Calculated properties

V6RuMo in P4/mmm | PET-OMAD-S (machine-learned potential) | energy of formation: -0.20 eV/atom